PBEsol + a Boltzmann-Landauer line model run on polycrystalline Ir (fcc) line with a 1 nm nonconducting liner, trench twice as deep as wide, 295 K, diffuse walls, grain length three times the conductor's width (remark: not checked against measurements; some of the line model's inputs missed their lab checks) finished: interconnect line resistance per unit length, trench width 12 nm = 379 Ω/μm
LAK + a Boltzmann-Landauer line model run on a polycrystalline C11b WSi2 interconnect line with no liner, trench twice as deep as wide, 295 K, diffuse walls, grains as long as the conductor is wide (remark: not checked against measurements; some of the line model's inputs missed their lab checks; the grain boundaries' resistance may depend on the cell; the grain boundaries' resistance may not be converged; another form of a grain boundary would change it) finished: interconnect line resistance per unit length, trench width 8 nm = 23200 Ω/μm, interconnect line resistance per unit length, trench width 10 nm = 12000 Ω/μm, interconnect line resistance per unit length, trench width 15 nm = 3630 Ω/μm, interconnect line resistance per unit length, trench width 20 nm = 1560 Ω/μm, interconnect line resistance per unit length, trench width 50 nm = 113 Ω/μm
r2SCAN + a Boltzmann-Landauer line model run on a polycrystalline fcc Cu interconnect line with a 1 nm nonconducting liner, trench twice as deep as wide, 295 K, diffuse walls, no grain boundaries (remark: not checked against measurements; some of the line model's inputs missed their lab checks) finished: interconnect line resistance per unit length, trench width 12 nm = 269 Ω/μm
r2SCAN + a Boltzmann-Landauer line model run on polycrystalline CsCl-type NiAl interconnect line with no liner, trench twice as deep as wide, 295 K, diffuse walls, grains as long as the conductor is wide (remark: not checked against measurements; some of the line model's inputs missed their lab checks; the grain boundaries' resistance may not be converged; the grain boundaries' resistance may depend on the cell) finished: interconnect line resistance per unit length, trench width 8 nm = 1740 Ω/μm, interconnect line resistance per unit length, trench width 10 nm = 946 Ω/μm, interconnect line resistance per unit length, trench width 15 nm = 321 Ω/μm, interconnect line resistance per unit length, trench width 20 nm = 152 Ω/μm, interconnect line resistance per unit length, trench width 50 nm = 16.1 Ω/μm
r2SCAN + a Boltzmann-Landauer line model run on polycrystalline L12 Al3Sc interconnect line with a 2 nm nonconducting liner, trench twice as deep as wide, 295 K, diffuse walls, grains as long as the conductor is wide (remark: not checked against measurements; some of the line model's inputs missed their lab checks; the grain boundaries' resistance may depend on the cell) finished: interconnect line resistance per unit length, trench width 10 nm = 4710 Ω/μm, interconnect line resistance per unit length, trench width 15 nm = 1010 Ω/μm, interconnect line resistance per unit length, trench width 20 nm = 383 Ω/μm, interconnect line resistance per unit length, trench width 50 nm = 26.7 Ω/μm
PBEsol + a Boltzmann-Landauer line model run on polycrystalline Rh (fcc) line with a 1 nm nonconducting liner, trench twice as deep as wide, 295 K, diffuse walls, grain length three times the conductor's width (remark: not checked against measurements; some of the line model's inputs missed their lab checks) finished: interconnect line resistance per unit length, trench width 12 nm = 334 Ω/μm
LAK + a Boltzmann-Landauer line model run on a polycrystalline C54 TiSi2 interconnect line with a 1 nm nonconducting liner, trench twice as deep as wide, 295 K, diffuse walls, grain length three times the conductor's width (remark: not checked against measurements; some of the line model's inputs missed their lab checks) finished: interconnect line resistance per unit length, trench width 12 nm = 1120 Ω/μm
PBEsol + a Boltzmann-Landauer line model run on a polycrystalline fluorite NiSi2 interconnect line with a 0.5 nm nonconducting liner, trench twice as deep as wide, 295 K, diffuse walls, grains as long as the conductor is wide (remark: not checked against measurements; some of the line model's inputs missed their lab checks; the grain boundaries' resistance may not be converged) finished: interconnect line resistance per unit length, trench width 8 nm = 6520 Ω/μm, interconnect line resistance per unit length, trench width 10 nm = 3280 Ω/μm, interconnect line resistance per unit length, trench width 15 nm = 989 Ω/μm, interconnect line resistance per unit length, trench width 20 nm = 438 Ω/μm, interconnect line resistance per unit length, trench width 50 nm = 39.6 Ω/μm